When Ta5Mo2 (R-3m) is calculated with TM, the mean density of states in a window of roughly ±0.2 eV centred on EF is 0.974 states/eV per atom.

We ran rVV10 on a sheet of NbWSSe3 (Pmn21) (3 layers) (remark: doubtful) and found that its E_vac − EF is 5.6 eV.

When IrRh5Sn8 (P-1) is calculated with HSE, the cell volume per atom is 20 A^3/atom.

When Hf2TaSe4Te2 (C2/m) is calculated with r²SCAN (remark: doubtful: it includes the strain energy of another functional's geometry), the E_f is -1.1 eV atom⁻¹.

We ran r²SCAN on WRu3CoSi5 (P4mm) and found that its unit cell dimension a is 2.911 Å and its unit-cell edge length c is 14.52 Å.

When Ir substituting for Al in FeAl (Pm-3m) (1 in 16) is calculated with GGA-PBEsol, the mean density of states in a window of roughly ±0.4 eV centred on EF is 1.129 states/eV per atom, the spin polarization near EF is -47.16 %, the total magnetization of the cell is 10.41 Bohr magnetons and the largest local spin magnetic moment μ_spin is 0.707 Bohr magnetons.

When Hf2VC3(0 0 1) (I4/mmm) (13.3 Å film) is calculated with r²SCAN, the E_vac − EF is 3.6 eV.

When Ba3Mn3Zn3Se8S (C2/m) (close pair) is calculated with MACE-MPA-0 (machine-learned potential) (remark: not the ground state), the pairwise interaction energy ΔE_int (positive = repulsive) is 0.011 eV.